Compound & System & Theory & Remark & Thermodynamic threshold (T = 0 K) [eV] \\
\hline
gas-phase dissociative ionization e⁻ + TaCl4(dmae) → TaCl4 + dmae⁺ (rearranged) + 2 e⁻ & dmae: 2-dimethylaminoethoxo & PBE0-D3(BJ)//ωB97X-D3(BJ) & not checked against measurements & 9.75 \\
gas-phase dissociative ionization e⁻ + HfCl3(OMe) → HfCl2(OMe)⁺ + Cl + 2 e⁻ & - & CCSD(T)//ωB97X-D3(BJ) & not checked against measurements & 12.41 \\
gas-phase dissociative electron attachment e⁻ + pyrazine → C4H3N2⁻ (SMILES [c]1cnccn1) + H & - & r²SCAN-D4//ωB97X-D3(BJ) & not checked against measurements & 3.39 \\
electron-impact ion-pair formation from gas-phase MoF4(NH2) giving MoF3(NH2)⁺ and F⁻ & - & ωB97M-V//ωB97X-D3(BJ) & not checked against measurements & 9.44 \\
gas-phase DEA reaction HfOBr + e⁻ → HfO⁻ + Br & - & CCSD(T)//ωB97X-D3(BJ) & not checked against measurements; includes a large, rough spin-orbit shift & 2.86 \\
dissociative electron attachment to gas-phase SiCl3(SH) forming SH⁻ and SiCl3 & - & B2GP-PLYP-D3(BJ)//ωB97X-D3(BJ) & not checked against measurements & 1.57 \\
gas-phase DEA reaction WFCl + e⁻ → WF⁻ + Cl & - & ωB97M-V//ωB97X-D3(BJ) & not checked against measurements; a ground state's spin is unsure & 3.70 \\
gas-phase ion-pair formation e⁻ + SiMe2(NHtBu) → SiMe(NHtBu)⁺ + CH3⁻ + e⁻ & - & B2GP-PLYP-D3(BJ)//ωB97X-D3(BJ) & not checked against measurements & 9.42 \\
dissociative electron ionisation of an isolated InCl2I molecule giving neutral InClI, Cl⁺ and 2 outgoing electrons & - & r²SCAN-D4//ωB97X-D3(BJ) & not checked against measurements & 16.60 \\
gas-phase dissociative electron attachment e⁻ + BHMeCl → BHMe + Cl⁻ & - & r²SCAN-D4//ωB97X-D3(BJ) & not checked against measurements & 1.67 \\
gas-phase ion-pair formation e⁻ + InMe2Cl → InMeCl⁺ + CH3⁻ + e⁻ & - & CCSD(T)//ωB97X-D3(BJ) & not checked against measurements & 9.58 \\
the gas-phase dissociative ionization e⁻ + Mo(cod)(CO) → Mo(CO) + cod⁺ + 2 e⁻ & cod: 1,5-cyclooctadiene & B2GP-PLYP-D3(BJ)//ωB97X-D3(BJ) & not checked against measurements; the double hybrid and the other functionals disagree & 11.92 \\
gas-phase dissociative electron attachment e⁻ + TaCl4(dmp) → TaCl3(dmp)⁻ + Cl & dmp: 3-dimethylaminopropyl & PBE0-D3(BJ)//ωB97X-D3(BJ) & not checked against measurements & 2.72 \\
gas-phase dissociative electron attachment e⁻ + SnMe(NH2) → Sn(NH2)⁻ + CH3 & - & PBE0-D3(BJ)//ωB97X-D3(BJ) & not checked against measurements & 1.78 \\
Rh(NH2)⁺ + NH2 + 2e⁻ channel in electron ionization of gas-phase Rh(NH2)2 & - & PBE0-D3(BJ)//ωB97X-D3(BJ) & not checked against measurements & 10.24 \\
the gas-phase ion-pair formation e⁻ + V(OH)3 → V(OH)2⁺ + OH⁻ + e⁻ & - & ωB97M-V//ωB97X-D3(BJ) & not checked against measurements & 9.78 \\